DFT results

## W(110) (clean surface), reaction MoOF4 → MoF4* + O* at a full inhibitor layer of acetylacetone (enol) (bound by Hacac → C5H7O2* + ½ H2; 2.7 per nm²), supercell area of 1.48 nm²
r2SCAN+rVV10 results
remark: not checked against measurements
ΔE_rxn (separated reactants → adsorbed products): -1.66 eV

## *CHCH(O)CHC → *CCHCH(C)O + *H over Ru(0001)
r2SCAN+rVV10//rev-vdW-DF2 results
remark: not checked against measurements
surface reaction energy ΔE, each adsorbate in its own cell: -0.36 eV

## reaction Co(tmeda)* → Co* + tmeda* on Co(0001), tmeda: tetramethylethylenediamine
r2SCAN+rVV10//rev-vdW-DF2 results
remark: this method puts whole depositions too far uphill
surface reaction energy ΔE, each adsorbate in its own cell: 0.85 eV

## *BF3 → *BF2 + *F over Rh(211)
r2SCAN+rVV10//rev-vdW-DF2 results
remark: not checked against measurements; the slab's lower magnetic state isn't used
surface reaction energy ΔE, each adsorbate in its own cell: 0.09 eV

## reaction Ti(C6H6)2* → Ti(cyclo[CCHCHCHCHCH])(C6H6)* + H* on Si-terminated C54-TiSi2(111)
rev-vdW-DF2 results
remark: this method puts whole depositions too far uphill
surface reaction energy ΔE, each adsorbate in its own cell: -0.52 eV

## hydroxyl-terminated α-Al2O3(0001), 15.3 bridging OH per nm², reaction O-H* + CoCp2 → O-Co(C5H5)* + CpH (first ligand exchange), surface supercell of 1.37 nm²
r2SCAN+rVV10 results
remark: not checked against measurements; its electronic state is in doubt
reaction energy from separated reactants to separated products: 0.70 eV
best-site reaction energy including product desorption, from separated reactants to separated products (best of the sites found): 0.38 eV

## SiOCH3(ads) → CH3O(ads) + Si(ads) on Si-terminated TaSi2(10-12)
r2SCAN+rVV10//rev-vdW-DF2 results
remark: not checked against measurements
surface reaction energy ΔE, each adsorbate in its own cell: -0.17 eV

## scission of surface-bound (CH3)3CNH2 into surface-bound CH3C(CH3)CH3 and NH2 on the N/Ti termination of TiN(100)
optB88-vdW//rev-vdW-DF2 results
remark: not checked against measurements
surface reaction energy ΔE, each adsorbate in its own cell: 0.31 eV

## dissociation step *Mo(CO)6 → *Mo(CO)5 + *CO on the (321) facet of Mo
r2SCAN+rVV10//rev-vdW-DF2 results
remark: this method puts whole depositions too far uphill
surface reaction energy ΔE, each adsorbate in its own cell: -1.24 eV

## otherwise H-covered 4H-SiC(000-1) with bilayer steps, reaction Br* + H* → HBr(g) (recombinative desorption) at two neighbouring atoms of a step's edge (Si-Br and Si-H), 2.62 nm² cell
rev-vdW-DF2//r2SCAN+rVV10 results
remark: not checked against measurements
surface reaction energy excluding product desorption: 3.74 eV

## H-covered Si(001)-2×1, reaction H* + H* → H2(g) (recombinative desorption) at neighbouring atoms of two dimers in one row (Ge-H and Ge-H), surface supercell of 2.36 nm²
RPBE//r2SCAN+rVV10 results
remark: not checked against measurements
net reaction energy to the desorbed, separated products: 1.39 eV
surface reaction energy excluding product desorption: 1.43 eV
E_des of the gaseous product: -0.04 eV

## CH3CHCH2(ads) → CH2CHCH2(ads) + H(ads) on CoSi(100) with mixed Co/Si termination
r2SCAN+rVV10//rev-vdW-DF2 results
remark: not checked against measurements; the slab's lower magnetic state isn't used
surface reaction energy ΔE, each adsorbate in its own cell: 0.04 eV

## reaction AlCpI2* → AlCpI* + I* on Al-terminated Al3Ta(110)
r2SCAN+rVV10//rev-vdW-DF2 results
remark: this method puts whole depositions too far uphill
surface reaction energy ΔE, each adsorbate in its own cell: 0.31 eV

## a-TiO2 with a surface OH coverage of 4.1 per nm², reaction O-H* + Ru(dmbd)(CO)3 → O-Ru(CO)3(dmbd·H)* (Ru(dmbd)(CO)3 = tricarbonyl(2,3-dimethylbutadiene)ruthenium), supercell area of 1.46 nm²
HSE06-D3(BJ)//r2SCAN+rVV10 results
remark: not checked against measurements; one patch of a glass that a learned potential made
ΔE_rxn (separated reactants → adsorbed products): -0.78 eV

## NH2(ads) → NH(ads) + H(ads) on IrAl(110) with mixed Al/Ir termination
optB88-vdW//rev-vdW-DF2 results
remark: not checked against measurements
surface reaction energy ΔE, each adsorbate in its own cell: -0.22 eV

## the reaction Mo(NH2)Br3* → Mo(NH2)Br2* + Br* on Mo/N-terminated β-Mo2N(001)
rev-vdW-DF2 results
remark: this method puts whole depositions too far uphill
surface reaction energy ΔE, each adsorbate in its own cell: 0.02 eV